PBE0-D3(BJ)//ωB97X-D3(BJ) gives gaseous Sc(NMe2)3 (name: tris(dimethylamido)scandium) (remark: not checked against measurements) a vertical IP of 7.01 eV, an IE_ad of 6.88 eV, an EA (adiabatic) of 0.34 eV and a vertical detachment energy (VDE) of the anion of 0.56 eV.
PBEsol on HSE06 geometries gives Sn on Hf's site next to interstitial N in monoclinic HfO2 in P21/c (charge 0, spin 1/2, about C1 symmetry, nucleus: Sn with 5 O at 2.02 to 2.14 Å and 1 N at 2.09 Å, part of the defect, 2.09 Å from the atom with the most spin) (remark: the isotropic part lacks core polarization) a ¹¹⁹Sn isotropic hyperfine parameter of 181 MHz and an anisotropic ¹¹⁹Sn hyperfine coupling constant b (A∥ = a + 2b) of 4.89 MHz.
r2SCAN ΔSCF on r2SCAN+rVV10 geometries gives a C atom (bonded to H and 2 C, and to Ga of the surface) of intact adsorbed hexafluoroacetylacetone (enol) on bare (10-10) face of GaN (θ = 1.01 nm⁻²) (remark: not checked against measurements; at best metastable, as a reacted form is lower) a C 1s core-electron binding energy shift (ΔCEBE) relative to C bonded to H and 2 C in the free Hhfac molecule of -2.16 eV, an initial-state part of the C 1s shift (relative to C bonded to H and 2 C in gaseous Hhfac) of -0.33 eV and a final-state (screening) part of the C 1s shift (relative to C bonded to H and 2 C in gaseous Hhfac) of -1.83 eV.
PBEsol ΔSCF on r2SCAN+rVV10 geometries predicts that a C atom (in C4H11O3P; bonded to 3 H and C) of reacted BuPO3H2 (bonded to the surface, from which Cl came loose) on Si(100)-(2×1), with one Cl on each dimer atom (coverage 0.42 per nm²) (remark: not checked against measurements; other products may be lower) has a core-level C 1s binding-energy shift (relative to C bonded to 3 H and C in gaseous BuPO3H2) of -0.46 eV.
DFT (r2SCAN) gives an In atom (bonded to 6 O; 3.43 Å from the defect) at an O vacancy holding two H (charge 0; as two H on metals; the missing O was bonded to 1 In and 2 Ga; nearest metals Ga at 2.0 Å, Ga at 2.1 Å, In at 2.4 Å, In at 2.9 Å and Ga at 3.6 Å) in non-crystalline In-Ga oxide of metal composition In:Ga = 2:1 (remark: not checked against measurements; a learned potential made the glass; with the core hole its sign may differ) an initial-state In 1s core-level binding energy shift relative to the In average in the defect-free film of 0.28 eV and an initial-state ΔBE(In 1s) vs. the same atom without the defect of 0.03 eV.
BEEF-vdW + harmonic transition-state theory on rescaled rev-vdW-DF2 geometries and vibrations predicts that inward diffusion of N at the Si/Ti-terminated C54-TiSi2(131) surface (axes a < b < c, 1.4 N atoms/nm², from its most stable site on the surface to that up to 2.15 Å deep) (remark: not checked against measurements) has a common logarithm of the first-order rate constant (s⁻¹) at 200 °C of -2.6, a common logarithm of the first-order rate constant (s⁻¹) at 300 °C of 0.3 and a common logarithm of the first-order rate constant (s⁻¹) at 400 °C of 2.3.
hybrid DFT (HSE06) predicts that interstitial N next to interstitial N in wurtzite AlN in P63mc (charge -1, spin 1/2, about C1 symmetry, nucleus: N with 4 Al at 1.82 to 1.95 Å, 2.39 Å from the atom with the most spin) has an isotropic hyperfine parameter A_iso of ¹⁴N of 7.54 MHz, a ¹⁴N anisotropic hyperfine constant b (A∥ = a + 2b) of 2.98 MHz, an e²Qq/h (¹⁴N) of -1.10 MHz, an asymmetry parameter η of 0.40, a site spin magnetisation (Voronoi-cell integration) of 0.054 electrons and an atomic s spin population ρ_s (PAW sphere) of 0.003 electrons.
B3LYP-D4/C-PCM predicts that the second transition state in the aqueous cleavage of the Si-N bond of SiF3-N(SiH3)2 (a cluster model of silicon nitride) by OH⁻ (4 further explicit waters, etchant at 1 mol/L, associative path; at this point: 2 H transfers) has a Si–N distance to the leaving group of 1.730 Å and an imaginary frequency magnitude of 441 cm⁻¹.
DFT (r2SCAN) gives an O atom (bonded to 2 In and 2 Zn; 3.83 Å from the defect) at interstitial H (charge +1; as a hydroxyl; nearest metals In at 2.5 Å, In at 2.5 Å, In at 2.6 Å, In at 2.7 Å and In at 3.5 Å) in amorphous In-Zn oxide (In:Zn = 1:2) (remark: such values missed their lab check; a learned potential made the glass; includes a lasting rearrangement of the glass; the sign means little, as η is near 1) a NQCC C_Q for ¹⁷O of 2.89 MHz and an electric field gradient asymmetry parameter of 0.92.
DFT-PBEsol predicts that the band of the C-H stretch of CH3 bonded to N (the 3rd highest in wavenumber of 3 such; one mode per cell) at the reacting site before the step NMe2* + H* → HNMe2 (earlier: HNMe2 dissociates at a bond to H) on clean Ir(111) surface (1.0 nm² supercell) (remark: not checked against measurements) has an infrared intensity per cell for polarization perpendicular to the surface of 4.5 km/mol.
HSE06-D3(BJ)//r2SCAN+rVV10 gives the etch step (*C)3Si(OH) + H2O(g) → (*C)2Si(OH)2 + *CH (H2O breaking the Si-C back bond) on 4H-SiC(0001) slab whose top-layer Si atoms are each capped with a single H (0.98 nm² supercell) (remark: not checked against measurements; on the hexagonally stacked one of this polytype's two terraces) an E_ads = E(surface + reactant) − E(surface) − E(reactant) of -0.36 eV and a ΔE (separated reactants → product) of 1.43 eV.
rev-vdW-DF2 predicts that an ordered monolayer of the carboxylic acid C12H22O2 (R-COOH → RCOO* + H*, R = undec-10-enyl, H* on a surface anion) on unpassivated (10-10) face of wurtzite ZnO (molecular coverage 2.98 nm⁻², 1 per periodic cell) has a number of gauche defects in the tails of 0 per cell, a mean number of surface anchoring bonds of 2 per molecule and a mean bonding distance between oxygen in the molecule and zinc in the surface of 2.01 Å.
HSE06 on r2SCAN geometries gives an O atom (bonded to 3 In and 1 Zn; 2.65 Å from the defect) at interstitial H (charge -1; as a hydroxyl; nearest metals Zn at 2.5 Å, In at 2.6 Å, In at 2.9 Å, In at 2.9 Å and In at 3.0 Å) in amorphous In-Zn oxide (In:Zn = 5:1) (remark: such values missed their lab check; a learned potential made the glass; it may ionize in a larger cell; metals trap two of the electrons, and in HSE06 such forms are almost never as stable as charge +1) a NQCC C_Q for ¹⁷O of 3.16 MHz.
PBEsol on rescaled r2SCAN geometries predicts that (0001) cleavage through a layer of substitutional Mo on Ru sites in hexagonal Ru in #194 (Mo coverage 3.95 atoms nm⁻² or 1 per 4 primitive 1×1 cells, no net cell charge, cleavage through a 2.13 Å interlayer gap) (remark: the same calculation in r2SCAN missed its lab check) has a change in relaxed ideal work of fracture per Mo atom (energy at the new surface minus that in the bulk, negative if embrittling) of 0.02 eV and a relative shift of the relaxed separation work from the pure-crystal value of 0.2 %.
HSE06 on r2SCAN geometries gives an O atom (bonded to 4 In; 3.84 Å from the defect) at an O vacancy holding two H (charge +2; as one H on metal and a hydroxyl; the missing O was bonded to 3 In and 1 Zn; nearest metals In at 2.1 Å, In at 2.1 Å, In at 2.6 Å, Zn at 2.9 Å and In at 3.2 Å) in non-crystalline In-Zn oxide of metal composition In:Zn = 2:1 (remark: such values missed their lab check; a learned potential made the glass; the sign means little, as η is near 1) a NQCC C_Q for ¹⁷O of -1.96 MHz.
harmonic transition-state theory on RPBE//rev-vdW-DF2 gives the reaction C2H2* → 2 CH* on Al/Co-terminated CoAl(110) precovered with 4.4 AlCl per nm² (0.91 nm² surface supercell) (remark: the barrier may be too high, as the path starts above the reactants' lowest state) a log10(k_f/s⁻¹) at 200 °C of -5.3, a log10(k_f/s⁻¹) at 300 °C of -2.1, a log10(k_f/s⁻¹) at 400 °C of 0.1 and a log10 k_b (s⁻¹ per site, unit coverages) at 300 °C of -0.1.
r2SCAN ΔSCF on r2SCAN+rVV10 geometries gives a C atom (bonded to H and 2 C, and to Ni of the surface) of adsorbed MgCp2 (with a ligand detached from its metal) on bare (110) face of NiAl (θ = 1.08 nm⁻²) (remark: not checked against measurements; partly dissociated, with a bond stretched by over 18%) a core-level C 1s binding-energy shift (relative to C bonded to H, 2 C and Mg in gaseous MgCp2, after adding the adsorbate-free surface's work function) of -1.13 eV, an initial-state part of the C 1s shift (relative to C bonded to H, 2 C and Mg in gaseous MgCp2, after adding the adsorbate-free surface's work function) of 1.45 eV and a final-state (screening) part of the C 1s shift (relative to C bonded to H, 2 C and Mg in gaseous MgCp2, after adding the adsorbate-free surface's work function) of -2.58 eV.
DFT (r2SCAN) gives an O atom (bonded to 4 In; 3.42 Å from the defect) at interstitial H (charge -1; as H on metal; nearest metals In at 1.9 Å, In at 2.0 Å, Zn at 2.5 Å, In at 3.0 Å and In at 3.6 Å) in amorphous InGaZnO_x (In/Ga/Zn molar ratio 10/1/1) (remark: not checked against measurements; a learned potential made the glass; usually not the lowest form at this charge; without the cell's charged background, about 0.2 eV higher per unit of positive charge; with the core hole its sign may differ) an initial-state O 1s core-level binding energy shift relative to the O average in the defect-free film of 0.18 eV and an initial-state ΔBE(O 1s) vs. the same atom without the defect of -0.08 eV.
harmonic transition-state theory on rev-vdW-DF2 predicts that the reaction Al(CH3CH(CH2)CH3)(dmap)* → Al(CH3CH(CH2)CH3)* + dmap* on Al/Cu-terminated θ-CuAl2(101) (dmap: 1-dimethylamino-2-propoxide) (remark: this method missed its lab check on barriers) has a log10(k_f/s⁻¹) at 200 °C of 0.4, a log10(k_f/s⁻¹) at 300 °C of 2.8, a log10(k_f/s⁻¹) at 400 °C of 4.4 and a log10 k_b (s⁻¹ per site, unit coverages) at 300 °C of 5.7.
ωB97X-D3(BJ) predicts that the gas-phase oxidative addition Rh(Me-amd)(CO)2 + CH3CH2I → Rh(Me-amd)(C2H5)I(CO)2 (Me-amd: N,N'-dimethylacetamidinate) (remark: a species has a lower, rearranged form; the path may end in a higher isomer of the product) has a d(C–I) of the broken bond in the product of 4.83 Å, a C–I Mayer bond order in the product (broken bond) of 0.10, a length of the newly formed Rh–C bond in the product of 2.09 Å, a Mayer bond order (MBO) of the newly formed Rh–C bond in the product of 0.95, a length of the newly formed Rh–I bond in the product of 2.74 Å and a Mayer bond order (MBO) of the newly formed Rh–I bond in the product of 0.82.
r2SCAN-D4//ωB97X-D3(BJ) predicts that the gas-phase dissociative electron attachment e⁻ + Si(OMe)3(acac) → Si(OMe)2(acac) + OCH3⁻ (acac: acetylacetonato) (remark: not checked against measurements) has an E_th (thermochemical, 0 K) of 1.38 eV.
optB88-vdW//rev-vdW-DF2 gives the reaction RhCp(CO)2* → Rh(cyclo[CCHCHCHCH])(CO)2* + H* on Rh(211) precovered with 7.9 NH per nm² (1.78 nm² surface supercell) (remark: the same calculation in rev-vdW-DF2 missed its lab check on clean surfaces' barriers; the barrier may be too low, as DFT didn't follow the whole path; DFT didn't follow the whole path; the saddle is mainly another motion than the bond's breaking) an E_a,app (from the gas-phase reactant) of -1.92 eV.
RPBE on rescaled rev-vdW-DF2 geometries predicts that the NiSi(010) slab with one Zr atom substituted at the Si site 5.0 Å below its Ni/Si-terminated surface (crystal axes b, a, c in order of increasing length) (remark: the same calculation in rev-vdW-DF2 missed its lab check on pure metals) has a substitutional energy of Zr at the Si site (μ_Zr and μ_Si from the pure solids) of 0.91 eV.
RPBE on r2SCAN geometries gives an Au interstitial in orthorhombic MoN in #62 (remark: not checked against measurements; the perfect host can distort, which makes this less sure; it pushes an atom of N off its site) a solution energy of Au relative to bulk Au of 8.68 eV.
ωB97M-V/C-PCM//B3LYP-D4 predicts that the aqueous oxidation of the Si-B bond of SiH2(OH)-BH3⁻ (a cluster model of boron-doped silicon) by H2SO5 (3 further explicit waters, etchant at 1 mol/L, its parts already together, multistep oxidation) (remark: this method missed its lab check) has a relative Gibbs energy of the post-reaction complex (25 °C, separated reactants as zero) of -502.1 kJ/mol.
DFT-PBEsol predicts that the band of the antisymmetric C-H stretch of CH3 bonded to Si (6 modes per cell) at the reacting site after the step O-H* + SiMe3(NMe2) → O-SiMe3* + HNMe2 on amorphous InGaZnO4 surface with 6.9 OH groups per nm² (1.2 nm² supercell) (remark: not checked against measurements; one small patch, and a learned potential made the glass; the product may have lower forms; rough, from few k-points) has an I_IR per cell (in-plane, x + y) of 40 km/mol.
PBE0-D4//rev-vdW-DF2 gives solid Ru(C8H10)(acac)2 (C8H10 has SMILES C1=CC2C=CC1CC2) (molecular crystal, space group P21, 8 formula units per primitive cell) (remark: the same calculation in rev-vdW-DF2 missed its lab check on differences between like compounds) a vibrationless sublimation energy Δ_subE at 0 K of 113.7 kJ/mol, a sublimation enthalpy at 298 K from the static energy with a −2RT correction of 108.8 kJ/mol and a D4 dispersion correction to the static sublimation energy of 129.6 kJ/mol.
PBEsol on HSE06 geometries gives Bi incorporated on the Ti sublattice in anatase (TiO2) (charge 0, spin 1/2, about D2d symmetry, nucleus: Ti with 6 O at 1.89 to 2.04 Å, 3.85 Å from the atom with the most spin, mean of 4 alike) (remark: this charge is never the stable one) a ⁴⁷Ti isotropic hyperfine coupling constant of 0.77 MHz, an axial component of the ⁴⁷Ti hyperfine tensor, (A∥ − a_iso)/2 of 0.49 MHz, an e²qQ/h of ⁴⁷Ti of -23.0 MHz and a site spin magnetisation (Voronoi-cell integration) of 0.021 electrons.
r2SCAN molecular dynamics gives one impact of a neutral 50 eV Ar atom on freestanding graphene (impact along the surface normal, aimed at 0.1 Å from the centre of the broadest gap between the top-lying atoms, b = 1.32 Å and b = 1.36 Å relative to two top C atoms, slab at 0 K) (remark: one trajectory, not a mean) an E_kin of the remaining atoms at the final time step (254 fs) of 20.48 eV, a potential energy change at the end of the simulation (254 fs) of 17.32 eV and a dissipated energy E_diss from damping that mimics the surrounding solid (end of run, 254 fs) of 10.22 eV.
DD-PBE0 on HSE06 geometries gives F on O's site next to F on O's site in HfZrO4 in Pc (polar orthorhombic phase, Hf and Zr in alternate (001) planes, charge +1, spin 1/2, on the O site with 1 Hf and 2 Zr at a mean 2.11 Å and the O site with 2 Hf and 1 Zr at a mean 2.11 Å, about C1 symmetry, nucleus: Zr with 7 O at 2.06 to 2.26 Å, 3.42 Å from the atom with the most spin) (remark: not checked against measurements; this charge is never the stable one) a quadrupolar coupling constant of ⁹¹Zr of -21.3 MHz.
HSE06 on r2SCAN geometries gives diamond-structure Ge (Fd-3m) in which Zn replaces 1.56% of the atoms (N_Zn = 6.8×10²⁰ cm⁻³) (non-SOC calculation, ordered array of neutral impurities, host at its undoped r2SCAN lattice constants, conduction band edge defined at L) (remark: this method missed its lab check) an optical effective mass of holes m*_opt of 0.315 m₀ and a bare plasma energy of 2.45 eV.
ωB97M-V//ωB97X-D3(BJ) predicts that the protonolysis reaction NbI5 + HN(CH3)2 → Nb(N(CH3)2)I4 + HI in the gas phase has an Eckart transmission coefficient for the highest-energy transition state at 100 °C of 1.5, an Eckart transmission coefficient for the highest-energy transition state at 200 °C of 1.3, an Eckart transmission coefficient for the highest-energy transition state at 300 °C of 1.2 and an Eckart transmission coefficient for the highest-energy transition state at 400 °C of 1.2.